Crystal	Case	Method	Remark	Result
(101) face of α-cristobalite (SiO$_{2}$) bearing 4.9 single silanol groups per square nanometer	full inhibitor layer of (dimethylamino)trimethylsilane (bound by SiMe3(NMe2) + H* → SiC3H9* + C2H7N), 2.5 molecules per nm² in a 1.63 nm² surface cell	r²SCAN+rVV10	this method missed its lab check on layers' densities and losses	mean reaction energy per molecule -0.99 eV; reaction energy of putting back the most weakly held molecule -0.97 eV
gaseous MoF6	-	PBE0-D3(BJ)	-	dipole moment 0.00 D; HOMO energy -12.72 eV; calculated HOMO-LUMO gap 7.16 eV; zero-point energy 38.1 kJ/mol; standard entropy at 298 K 349 J/(mol K); harmonic wavenumber of the strongest infrared band 747 cm-1
hydroxylated ZrO$_{2}$($\bar{1}$11) in the monoclinic phase, with 4.5 bridging OH/nm²	reaction C4H12NOSi* + H2 → C4H13NOSi + H* at a full inhibitor layer of bis(dimethylamino)dimethylsilane (bound by SiMe2(NMe2)2 + H* → SiC4H12N* + C2H7N; 2.3 per nm²), 1.33 nm² periodic slab model	rev-vdW-DF2//r²SCAN+rVV10	r2SCAN+rVV10 missed its lab check on layers' densities and losses; other bonds change too	reaction energy (from the separated reactants to the separated products) 2.57 eV; desorption energy of the gaseous product 1.11 eV
Pca21-phase ZrO$_{2}$ doped with 6.25% Y and 6.25% Sc (cation-site basis) and containing 3.12% compensating O vacancies (O-site basis)	unstressed, disorder represented by a single Zr$_{28}$Y$_{2}$Sc$_{2}$O$_{62}$ quasirandom cell	DFT (PBEsol)	not checked against measurements; a more distorted form of the stress-free polar phase is lower	lattice constant a 5.248 Å; lattice constant b 5.064 Å; lattice constant c 5.108 Å